Calculated properties

cubic cobalt(II,III) oxide, gap: own, wavelength: 365, period: 100, width: 30, height: 150 by r2SCAN, with independent particles -> film refractive index at 365 nm 2.38, imaginary refractive index k of the film at 365 nm 1.40
monoclinic Na3Mg2SbS6 [C2/m, No. 12], gap: HSE06, wavelength: 225, thickness: 500 by r2SCAN with independent particles and HSE06's gap, where absorption reaches 1 per μm (remark: by direct transitions alone, 0.24 eV above the indirect gap) -> photon energy at which the absorption coefficient reaches 1 μm⁻¹ 2.35 eV
orthorhombic CsSO2F (cesium fluorosulfite) [Pnma, No. 62] by strained cells' levels (r2SCAN, without spin-orbit coupling) -> electron DP constant 1.1 eV
orthorhombic La4O4S3 [Amm2, No. 38] by r2SCAN+rVV10 -> ΔEf -3.2 eV atom⁻¹
Be5Te3Se2 [I-4m2] by an independent-particle absorption spectrum (r2SCAN, shifted to HSE06's gap) -> calculated absorption onset offset E_onset − Eg 1.29 eV, optical birefringence at 589 nm 0.014, RI at 589 nm 2.65
monoclinic Sc3ZrN3(102) [C2/m, No. 12] by r2SCAN meta-GGA -> vacuum work function 2.6 eV
rhombohedral MgNi4O8 [R-3m, No. 166], gap: own, wavelength: 589, thickness: 500 by r2SCAN+U with independent particles and r2SCAN+U's gap, where absorption reaches 1 per μm (remark: 0.75 eV above the gap) -> photon energy at which the absorption coefficient reaches 1 μm⁻¹ 1.53 eV
two-layer pseudowollastonite (CaSiO3) [C2/c] by HSE06 hybrid DFT -> calculated minimum vertical gap between the valence and conduction bands 6.57 eV, mass density 2.90 g/cm^3, decomposition energy ΔEd (compound minus competing phases) 20 meV/atom [measured: density 2.905 g/cm³ (α, pseudowollastonite)]
A15 Mo3Os [Pm-3n] by r2SCAN, Reuss's bound at 300 K -> Reuss bulk modulus KR at 300 K (r2SCAN) 296.3 GPa
DyCo4B [P6/mmm] by r2SCAN meta-GGA -> atomic volume 12 Å³ per atom
orthorhombic YMoO3 [Pnma, No. 62] by Slack's formula on r2SCAN+U's elastic constants -> lattice thermal conductivity estimated with the Slack equation at 300 K 4.3 W/(m·K)
tetragonal LuPaO4 [P4/mmm, No. 123] by Boltzmann equation in r2SCAN -> fractional contribution of intermode tunnelling to κph at T = 300 K from the phonon Boltzmann equation in r2SCAN 5.45 %, maximum-to-minimum directional phonon thermal conductivity ratio at 300 K from the r²SCAN functional 1.17, minimum over directions of the r2SCAN lattice thermal conductivity (LTC) at 300 K 9.29 W/(m·K), r2SCAN average phonon linewidth-to-frequency ratio at 300 K 2.8 %, orientation-averaged phonon thermal conductivity at 300 K from r²SCAN Boltzmann transport calculations 10.37 W/(m·K)